Calculated properties

formula & symmetry & method & wavelength (dip in reflectance) [nm] & reflectance (dip in reflectance) [%] \\
\hline
tetragonal BaMg4Zn4 & P4_2/nmc, #137 & DFT (r2SCAN) & 580 & 65 \\
tetragonal Ta5Pd2 & I4/mmm, #139 & DFT (r2SCAN) & 650 & 48 \\
cubic Sr2HfTaO6 & Fm-3m, #225 & DFT (r2SCAN) & 560 & 1 \\
tetragonal NdRh2B2C & I4/mmm, #139 & DFT (r2SCAN) & 620 & 48 \\